DFT results

near-interface V_O, SiO$_{2}$ on the polar faces of Al$_{0.25}$Ga$_{0.75}$N (1.0 Å into the amorphous SiO2 from interface 1, the metal face, (0001), of Al0.25Ga0.75N against SiO2) was studied in TASK (remark: one site in one model; a metastable level in HSE06; the same calculation in HSE06 missed its lab check), where its E$_{t}$ − E$_{v}$ (+1/0), Al$_{0.25}$Ga$_{0.75}$N equals 1.54 eV.
near-interface V_N, Si$_{3}$N$_{4}$ on the polar faces of Al$_{0.25}$Ga$_{0.75}$N (3.9 Å into the Al0.25Ga0.75N from interface 1, the metal face, (0001), of Al0.25Ga0.75N against Si3N4, at a site bonded to 4 Ga) was studied in HSE06 (remark: one site in one model; this method missed its lab check), where its E$_{t}$ − E$_{v}$ (+3/+1), Al$_{0.25}$Ga$_{0.75}$N equals 0.64 eV, its (+3/+1) charge transition level below the CBM of Al$_{0.25}$Ga$_{0.75}$N equals 3.08 eV, its E$_{t}$ − E$_{v}$ (+3/+1), a-Si$_{3}$N$_{4}$ equals -0.16 eV, its E$_{C}$ − E$_{t}$ (+3/+1, a-Si$_{3}$N$_{4}$) equals 4.60 eV, its E$_{t}$ − E$_{v}$ (+1/0), Al$_{0.25}$Ga$_{0.75}$N equals 3.02 eV and its (+1/0) charge transition level below the CBM of Al$_{0.25}$Ga$_{0.75}$N equals 0.70 eV.
an N vacancy with added H near the interface of Al2O3 on Al0.25Ga0.75N(0001) (1.5 Å into the Al0.25Ga0.75N from interface 1, the Ga face, (0001), of Al0.25Ga0.75N against Al2O3) was studied in HISS (remark: one site in one model; a metastable level in HSE06; includes a wider rearrangement of the stack; the same calculation in HSE06 missed its lab check), where its E$_{t}$ − E$_{v}$ (+1/0), Al$_{0.25}$Ga$_{0.75}$N equals 2.42 eV.